DFT results

Q: What does LAK on r²SCAN geometries give for a Zn atom (bonded to 4 O; to 5 O without the defect; 2.47 Å from the defect) at an O vacancy (charge +2; the missing O was bonded to 2 In, 1 Ga and 1 Zn; nearest metals In at 2.3 Å, Zn at 2.5 Å, In at 3.0 Å, Ga at 3.3 Å and Ga at 3.4 Å) in InGaZnO4 quenched into the amorphous state at 270 K ps⁻¹ (remark: such values missed their lab check; a learned potential made the glass; includes a lasting rearrangement of the glass)?
A: The ⁶⁷Zn C_Q is -20.4 MHz.